Task: estimate the r2SCAN meta-GGA result for triclinic Ba2GaSe3 (space group P-1, #2).
Answer: ΔE_f -1.78 eV atom⁻¹

Task: estimate the r²SCANh result for SrZnTeO5 (space group C2/c).
Answer: calculated smallest valence-to-conduction band separation at the same k-point 3.51 eV, bandgap calculated with spin–orbit coupling (SOC) 3.52 eV, ρ 5.56 g/cc and energy relative to the most stable decomposition products 4 meV atom⁻¹

Q: What does r²SCAN+U+rVV10 give for triclinic Bi2CoO5 (space group P1, #1)?
A: The ρ is 8.92 g/cc and the energy relative to the most stable decomposition products is 21 meV atom⁻¹.

Q: What does r2SCAN meta-GGA give for orthorhombic WMn4Fe (space group Cmmm, #65)?
A: The maximum atomic magnetic moment μ_max is 3.49 μB, the magnetization is 0.37 T, the magnitude of the spin polarisation P at the Fermi energy is 32 % and the E(lowest non-FM order) − E(FM) is -166 meV per magnetic atom.

Task: estimate the r2SCAN meta-GGA result for tetragonal BaFe2Ge2 (space group I4/mmm, #139).
Answer: net magnetic moment μ 0.00 μ_B/atom

Task: estimate the r2SCAN meta-GGA result for rhombohedral Cr2S3 (space group R-3, #148) (remark: the magnetic order is undecided).
Answer: maximum atomic magnetic moment μ_max 2.65 μB, magnetization 0.00 T and E(lowest non-FM order) − E(FM) -19 meV per magnetic atom
In experiments on it, the ordered moment is 1.82 μB (β, for Cr, 4.2 K, Cr III site).

Task: estimate the r2SCAN meta-GGA result for triclinic Li4MoO5(-121) surface (space group P-1, #2).
Answer: surface energy 0.67 J m-2

Q: What does r2SCAN meta-GGA give for tetragonal MgPdCu (space group P4mm, #99)?
A: The ρ is 7.46 g/cc, the energy relative to the most stable decomposition products is 86 meV atom⁻¹, the cohesive energy E_c is 3.63 eV atom⁻¹ and the D(E_F) is 0.30 per eV per atom.

Q: What does r²SCAN+rVV10 give for tetragonal Cu3In3Ga2P2S6(211) surface (space group I-42m, #121)?
A: The surface energy is 0.90 J m-2.

Q: What does r2SCAN meta-GGA give for cubic TmFePd6(100) surface (space group Fm-3m, #225)?
A: The surface energy is 1.71 J m-2.

Task: estimate the r²SCAN+rVV10 result for monoclinic YCoGaTe5 (space group C2/m, #12) (remark: the magnetic order is undecided).
Answer: net magnetic moment μ 0.03 μ_B/atom

Q: What does r2SCAN meta-GGA give for BaYO(BO3) (space group Amm2)?
A: The cell volume per atom is 14.6 Å^3/atom.

Task: estimate the SCAN result for monoclinic CuHgF7 (space group P21, #4).
Answer: calculated band gap 1.61 eV

Q: What does r²SCAN+U give for monoclinic CuCd2O3 (space group P21/c, #14) (remark: the magnetic order is undecided)?
A: The net magnetic moment μ is 0.00 μ_B/atom.

Q: What does HSE06 hybrid DFT give for monoclinic CuTe2F (space group P21/c, #14)?
A: The calculated smallest valence-to-conduction band separation at the same k-point is 0.50 eV and the bandgap calculated with spin–orbit coupling (SOC) is 0.50 eV.

Task: estimate the r2SCAN meta-GGA result for tetragonal Mn3InAl5 (space group P4/nmm, #129).
Answer: maximum atomic magnetic moment μ_max 3.58 μB, magnetization 0.31 T, magnitude of the spin polarisation P at the Fermi energy 29 % and E(lowest non-FM order) − E(FM) -69 meV per magnetic atom

Task: estimate the r²SCAN+rVV10 result for BiSbF (space group P-1).
Answer: ρ 7.90 g/cc, energy relative to the most stable decomposition products 53 meV atom⁻¹, cohesive energy E_c 3.22 eV atom⁻¹ and D(E_F) 0.09 per eV per atom

Task: estimate the r2SCAN meta-GGA result for rhombohedral CoSnO3 (space group R3c, #161).
Answer: ΔE_f -1.53 eV atom⁻¹

Task: estimate the r²SCAN+U result for orthorhombic MnV4O5 (space group Cmc21, #36).
Answer: maximum atomic magnetic moment μ_max 4.16 μB, magnetization 0.00 T and E(lowest non-FM order) − E(FM) -289.9 meV per magnetic atom

Q: What does r²SCAN+rVV10 give for tetragonal MoGeBi (space group I4/mmm, #139)?
A: The ρ is 9.67 g/cc, the energy relative to the most stable decomposition products is 221 meV atom⁻¹, the cohesive energy E_c is 4.10 eV atom⁻¹ and the D(E_F) is 0.43 per eV per atom.

Task: estimate the r²SCAN+rVV10 result for orthorhombic Ge2Si3Se5 (space group Pnma, #62).
Answer: cell volume per atom 22.6 Å^3/atom

Q: What does r2SCAN meta-GGA give for orthorhombic Gd2CrNiSi4(012) surface (space group Pmmn, #59)?
A: The surface energy is 1.61 J m-2.

Q: What does r2SCAN meta-GGA give for triclinic K8Pb2O7(O2) (space group P1, #1)?
A: The ρ is 3.73 g/cc, the energy relative to the most stable decomposition products is 34 meV atom⁻¹ and the cohesive energy E_c is 3.32 eV atom⁻¹.

Q: What does r2SCAN meta-GGA give for the (10-11) surface of RbBaNiIrO6 (space group R-3m)?
A: The surface energy is 0.65 J m-2.